Simulation summary

- Cr2 La1 O8 Sr3 (Amm2): r²SCAN net magnetic moment 0.05 μB/atom
- Ga4 N2 P1 Sb1 (I$\bar{4}$2m): PET-OMAD-S (machine-learned potential) (remark: without LO-TO splitting) highest zone-center phonon frequency 477 cm-1
- Co3NiSi4 (R3): PBE lattice constant a 6.277 Å, lattice constant c 7.728 Å, density 6.572 g/cm³, mean distance to the nearest neighbour 2.325 Å
- B1 Mo1 (I4$_{1}$/amd), -2.4% (001) biaxial strain: PBE calculated band gap 0.00 eV; vs lab value: unstrained B1 Mo1 (α, I41/amd): band gap 0 eV (metallic, no gap)
- Ba1 Mn2 O3 (Cmmm): PBE density 5.120 g/cm³, mean distance to the nearest neighbour 2.092 Å, lattice constant a 4.026 Å, lattice constant b 11.91 Å, lattice constant c 3.995 Å, mean distance from the Ba site to its 8 nearest neighbours 2.855 Å
- c-ZrO$_{2}$: PBEsol hole mass (harmonic mean over directions) 0.698 m_e
- As3 In7 Sb4 (Cm): PBEsol volume 31.7 Å³/atom
- Cd1 In5 Li6 (P3m1), under biaxial strain of -2.4% in the (0001) plane, other dimensions fixed: PBEsol mean distance to the nearest neighbour 2.829 Å, shortest distance from Cd to its first shell of neighbours 2.807 Å, longest distance from Cd to its first shell of neighbours 2.865 Å
- TaW2MoS8 (Pmm2): GFN1-xTB (tight binding) volume 17.0 Å³/atom
- Hf1 N2 V1 (R$\bar{3}$m): WC density of states within about 0.2 eV of the Fermi level 0.478 states/eV per atom, mean Fermi velocity 4.334 10⁵ m/s
- perovskite LaLuO$_{3}$, +1.6% (010) biaxial strain: PBEsol hole mass (harmonic mean over directions) 1.082 m_e, energy relative to the unstrained cell 5.896 meV/atom, mean in-plane stress, positive in tension 4.173 GPa
- Ag1 As1 Au1 K4 Sb1 (Cm): PBE hole mass (harmonic mean over directions) 1.441 m_e
- Bi3SbS3Te3 (R3m): r²SCAN (remark: doubtful: it includes the strain energy of another functional's geometry) formation energy -0.24 eV/atom
- luzonite-type InGa$_{3}$As$_{4}$: PBE bulk modulus 59 GPa
- Ge1 Si7 (Pmm2): PBE hole mass (harmonic mean over directions) 0.208 m_e
- Sb4 Se1 Te2 (R$\bar{3}$m): PBE volume 32.3 Å³/atom